Computed values

| Crystal | System | Theory | Remark | E_bind to an adjacent Zr vacancy (> 0 for attraction) [eV] |
|---|---|---|---|---|
| Na_Zr in a-Zr41Si11N48 | mean across local environments, one per site | r²SCAN | not checked against measurements; a learned potential made the glass; some hops don't start from their lowest state; some hops differ from the host atom's; sites were chosen for an easy hop of the host's atom | -0.95 |